Task: estimate the G₀W₀@r2SCAN result for the magnesium titanium oxide Mg2Ti3O8 (No. 2) (gap: G0W0, wavelength: 589, thickness: 500).
Answer: one-shot GW gap Eg to which the spectrum is adjusted 5.50 eV

Task: estimate the G₀W₀@r2SCAN result for the strontium titanium oxide SrTiO3 (No. 167) (gap: G0W0, wavelength: 193, thickness: 500).
Answer: one-shot GW gap Eg to which the spectrum is adjusted 3.68 eV
Experiment gives SrTiO3 (Pm-3m) a band gap of 3.2 eV (bulk).

Task: estimate the G₀W₀@r2SCAN result for Hf7ZrO16 (P1).
Answer: one-shot GW gap Eg to which the spectrum is adjusted 6.35 eV and calculated QP gap at the G0W0 level 6.35 eV

Task: estimate the G₀W₀@r2SCAN result for the nickel oxide Ni7O8 (No. 225) (gap: G0W0, wavelength: 589, thickness: 500) (remark: by VASP).
Answer: one-shot GW gap Eg to which the spectrum is adjusted 2.08 eV

Q: What does G₀W₀@r2SCAN give for LiVWS4 (Pmma) (gap: G0W0, wavelength: 589, thickness: 30)?
A: The one-shot GW gap Eg to which the spectrum is adjusted is 1.13 eV.

Task: estimate the G₀W₀@r2SCAN result for LiLuMg18Se16S4 (No. 83).
Answer: one-shot GW gap Eg to which the spectrum is adjusted 3.61 eV and calculated QP gap at the G0W0 level 3.61 eV